- bond cleavage in SiH3N(CH3)2* giving SiH2N(CH3)2* + H* on Si-terminated C54-TiSi2(111) after preadsorption of 10.3 Cl atoms nm⁻², 1.36 nm² surface supercell: harmonic transition-state theory on rev-vdW-DF2 (remark: this method missed its lab check on clean surfaces' barriers; the layer has a lower arrangement that the search missed; the surface itself rearranges; counts from the reactant's rearranged layer; the top may be too high, as its layer is in a higher form than the reactant's; may include a further rebuilding of the surface; may be too fast, as any rise to the separated fragments isn't counted) log10 of the reactive uptake coefficient at 300 °C, excluding site blocking by the layer -12.8
- Al(N(CH3)2)3(ads) → Al(N(CH3)2)2(ads) + N(CH3)2(ads) on NiAl(110) (Al/Ni termination) precovered with 3.7 PF3 per nm², 1.64 nm² surface supercell: harmonic transition-state theory on optB88-vdW//rev-vdW-DF2 (remark: the same calculation in rev-vdW-DF2 missed its lab check on clean surfaces' barriers; may be too fast, as any rise to the separated fragments isn't counted) log10 of the reactive uptake coefficient at 300 °C, excluding site blocking by the layer -2.6
- loss of one O atom from adsorbed O3 to the Rh(111) surface, leaving O2* and O*, at a chlorine precoverage of 4.0 atoms per nm², 1.01 nm² surface supercell: harmonic transition-state theory on RPBE//rev-vdW-DF2 (remark: a stray imaginary mode, so a lower structure may lie near; any barrier to entering the layer is left out; no saddle was found on the path) log10 of the reactive uptake coefficient at 300 °C, excluding site blocking by the layer 0.0
- surface reaction HCOOH_ads → CHOH_ads + O_ads on Ru(0001) with 2.9 × 10¹⁴ cm⁻² of preadsorbed PF3, 1.02 nm² surface supercell: harmonic transition-state theory on RPBE//rev-vdW-DF2 (remark: any barrier to entering the layer is left out) log10 of the reactive uptake coefficient at 300 °C, excluding site blocking by the layer -12.5
- loss of one F atom from adsorbed IrF6 to the Ir(211) surface, leaving IrF5* and F*, at a silicon precoverage of 3.7 atoms per nm², 1.09 nm² surface supercell: harmonic transition-state theory on optB88-vdW//rev-vdW-DF2 (remark: the same calculation in rev-vdW-DF2 missed its lab check on clean surfaces' barriers; may be too fast, as any rise to the separated fragments isn't counted; further bonds break past the saddle) log10 of the reactive sticking probability at 300 °C 0.0
- AlCl3* decomposition to AlCl2* + Cl* over Al/Co-terminated CoAl(110) with 17.6 atoms/nm² of predeposited cobalt, 0.91 nm² surface supercell: harmonic transition-state theory on optB88-vdW//rev-vdW-DF2 (remark: the same calculation in rev-vdW-DF2 missed its lab check on clean surfaces' barriers; no saddle was found on the path; may be too fast, as any rise to the separated fragments isn't counted; further bonds break past the saddle) log10 of the reactive sticking probability at 300 °C 0.0
- surface reaction CH3OH(ads) → CH3(ads) + OH(ads) on CH2CHCH2-covered Mo(321) (2.7 CH2CHCH2 per nm²), 1.11 nm² surface supercell: harmonic transition-state theory on r2SCAN+rVV10//rev-vdW-DF2 (remark: the same calculation in rev-vdW-DF2 missed its lab check on clean surfaces' barriers; a structure isn't fully relaxed; any barrier to entering the layer is left out) log10 of the reactive uptake coefficient at 300 °C, excluding site blocking by the layer -0.6
- reaction NiCp(NO)* → Ni(cyclo[CCHCHCHCH])(NO)* + H* on Ni/Si-terminated NiSi(111) precovered with 5.2 CH3 per nm², 1.16 nm² surface supercell: harmonic transition-state theory on RPBE//rev-vdW-DF2 (remark: the barrier may be too high, as the path starts above the reactants' lowest state; the layer rearranges into a higher form than its reference, and a lower one may exist; may be too fast, as any rise to the separated fragments isn't counted) log10 of the reactive uptake coefficient at 300 °C, excluding site blocking by the layer -33.0
- formation of Co(CO)3* and NO* from Co(CO)3(NO)* on the Co/Si-terminated (100) facet of CoSi already carrying 13.7 Si adatoms per nm², 1.17 nm² surface supercell: harmonic transition-state theory on rev-vdW-DF2 (remark: this method missed its lab check on clean surfaces' barriers; the surface itself rearranges; may be too fast, as any rise to the separated fragments isn't counted) log10 of the reactive sticking probability at 300 °C 0.0
- reaction Al(CH3)2Cl* → Al(CH3)Cl* + CH3* on Al-terminated RuAl(100) precovered with 2.5 acac per nm², 1.61 nm² cell, acac: acetylacetonate: harmonic transition-state theory on rev-vdW-DF2 (remark: this method missed its lab check on clean surfaces' barriers; the saddle has no imaginary mode on a rigid slab; any barrier to entering the layer is left out; may be too fast, as any rise to the separated fragments isn't counted) log10 of the reactive uptake coefficient at 300 °C, excluding site blocking by the layer -0.7
- reaction SiH3N(CH3)2* → N(CH3)2* + SiH3* on Ru/Si-terminated CsCl-type RuSi(110) precovered with 12.3 F per nm², 0.97 nm² surface supercell: harmonic transition-state theory on optB88-vdW//rev-vdW-DF2 (remark: the same calculation in rev-vdW-DF2 missed its lab check on clean surfaces' barriers; the layer has a lower arrangement that the search missed; the surface itself rearranges; counts from the reactant's rearranged layer; the top may be too high, as its layer is in a higher form than the reactant's; may include a further rebuilding of the surface; only an estimate, as no saddle converged; may be too fast, as any rise to the separated fragments isn't counted) log10 of the reactive uptake coefficient at 300 °C, excluding site blocking by the layer -49.2
- the reaction SiH3N(CH3)2* → N(CH3)2* + SiH3* on Si-terminated NbSi2(10-12) precovered with 16.9 Nb per nm², 1.53 nm² cell: harmonic transition-state theory on optB88-vdW//rev-vdW-DF2 (remark: the same calculation in rev-vdW-DF2 missed its lab check on clean surfaces' barriers; the surface itself rearranges; counts from the reactant's rearranged layer; the layer is metastable; only an estimate, as no saddle converged; may be too fast, as any rise to the separated fragments isn't counted) log10 of the reactive sticking probability at 300 °C 0.0
- the reaction WBr5* → WBr4* + Br* on Si-terminated tetragonal WSi2(112) precovered with 7.2 H per nm², 1.24 nm² cell: harmonic transition-state theory on r2SCAN+rVV10//rev-vdW-DF2 (remark: the same calculation in rev-vdW-DF2 missed its lab check on clean surfaces' barriers; the layer rearranges into a higher form than its reference, and a lower one may exist; any barrier to entering the layer is left out; may be too fast, as any rise to the separated fragments isn't counted) log10 of the reactive uptake coefficient at 300 °C, excluding site blocking by the layer 0.0
- decomposition of MoO2Br2* to MoO2Br* + Br* over silicon-terminated Mo3Si(110) with preadsorbed iodine (5.9 atoms/nm²), 1.35 nm² surface supercell: harmonic transition-state theory on RPBE//rev-vdW-DF2 (remark: the barrier may be far too high, as the path may not begin at the reactant's lowest pose; the layer rearranges into a higher form than its reference, and a lower one may exist; only an estimate, as no saddle converged; may be too fast, as any rise to the separated fragments isn't counted) log10 of the reactive uptake coefficient at 300 °C, excluding site blocking by the layer -25.9
- the reaction SiH2I2* → SiH2I* + I* on Si-terminated PtSi(011) (axes b < a < c) precovered with 4.4 PF3 per nm², 1.58 nm² cell: harmonic transition-state theory on optB88-vdW//rev-vdW-DF2 (remark: the same calculation in rev-vdW-DF2 missed its lab check on clean surfaces' barriers; the layer has a lower arrangement that the search missed; the surface itself rearranges; the layer rearranges into a higher form than its reference, and a lower one may exist; the search may have missed a lower arrangement of the layer; any barrier to entering the layer is left out) log10 of the reactive uptake coefficient at 300 °C, excluding site blocking by the layer -3.9
- SiH3CH3* → SiH2CH3* + H* on Si-terminated CoSi2(111) with 3.4 EtCp nm⁻² preadsorbed, 1.49 nm² surface supercell: harmonic transition-state theory on RPBE//rev-vdW-DF2 (remark: the layer has a lower arrangement that the search missed; the barrier may be too high, as the path starts above the reactants' lowest state) log10 of the reactive uptake coefficient at 300 °C, excluding site blocking by the layer -23.1